DFT results

According to r²SCAN+rVV10, the (010) surface of CoNiF4 (space group Cmmm) (10.0 Å film) has a largest single-site spin moment (m_max) of 2.792 μB. According to DFT-LDA, the (0001) surface of MgNi4S6 (space group R-3) (10.7 Å film) has a work function Φ of 5.17 eV. At the DFT (PBEsol) level, oxygen on the fluorine site in InH2F (space group P4/mmm) (1 in 8) shows a ΔE_sub of 2.82 eV. At the PET-MAD-S 1.6+D3(BJ) (machine-learned potential) level, CdZnGeS4 (space group Imma) shows an average volume per atom of 19.9 Å³ per atom.